PBE gives Sn2CSi9 (space group P3) an enthalpy of mixing ΔH_mix from the P3 end members SnSi3 and CSi3 of 26.76 meV/atom.